First-principles data

When the hcp Pd (101̄0) surface (film 4.7 angstroms in thickness) is calculated with revPBE (remark: doubtful: it includes the strain energy of another functional's geometry), the surface energy γ is 1.10 J m-2. Measurements on Pd (fcc, Fm-3m) find a mean surface energy of 2.1 J/m². When a (112̄0) slab of scandium indium aluminum nitride (ScInAlN₃) [P3m1] (film 6.2 angstroms in thickness) is calculated with DFT-PBEsol, the surface energy γ is 2.10 J m-2. When a (010) slab of Pt-Cu-Sn compound PtCuSn₂ [Pnnm] (film 10.7 angstroms in thickness) is calculated with MACE-MPA-0 (machine-learned potential), the surface energy γ is 0.72 J m-2. When the β-WB (001) surface (film 10.9 angstroms in thickness) is calculated with DFT-PBE, the surface energy γ is 3.44 J m-2. We ran DFT-PBE on the B₂PSb (112̄0) surface [P3m1] (film 8.7 angstroms in thickness) and found that its surface energy γ is 0.81 J m-2. We ran DFT-PBE on a (010) slab of hafnium vanadium silicide (HfVSi₄) [Amm2] (film 3.6 angstroms in thickness) and found that its surface energy γ is 1.90 J m-2. We ran PET-MAD-S 1.6 (machine-learned potential) on a (110) slab of La-Th-Zn compound LaTh₃Zn₂ [Fmm2] (film 7.3 angstroms in thickness) and found that its surface energy γ is 1.17 J m-2. We ran PET-OMAD-S (machine-learned potential) on a (001) slab of titanium tantalum silicide (TiTa₂Si₆) [C222] (film 19.7 angstroms in thickness) and found that its surface energy γ is 2.35 J m-2.